* amorphous SiO2 with 4.1 OH per nm², reaction [C8H18O3P]* + Ru(tmm)(CO)3 → [C8H18O3P]Ru(tmm)(CO)2* + CO (Ru(tmm)(CO)3 = tricarbonyl(trimethylenemethane)ruthenium) at a full inhibitor layer of octylphosphonic acid (bound by OctPO3H2 + OH* → PC8H18O3* + H2O; 4.1 per nm²), less one molecule per cell,, 1.45 nm² cell: HSE06-D3(BJ)//r²SCAN+rVV10 (remark: not checked against measurements; an unconfirmed saddle; one patch of a glass that a learned potential made; the reference layer relaxed to a lower form; the slab has a lower form) transition-state energy (relative to the separated reactants) 1.74 eV, activation barrier (from the adsorbed state) 2.28 eV
* pristine (100) surface of TiN, reaction C4H10N* → C4H9N + H* at a full inhibitor layer of butylamine (bound by BuNH2 → C4H10N* + ½ H2; 5.6 per nm²), 1.78 nm² surface unit cell: transition-state theory on rev-vdW-DF2//r²SCAN+rVV10 (remark: r2SCAN+rVV10 missed its lab check on layers' densities and losses) log10 of the net rate per site in s⁻¹, ignoring competing reactions (150 °C) -5.1, log10 of the net rate per site in s⁻¹, ignoring competing reactions (250 °C) -0.6, log10 of the net rate per site in s⁻¹, ignoring competing reactions (350 °C) 2.5, log10 of the net rate per site in s⁻¹, ignoring competing reactions (450 °C) 4.7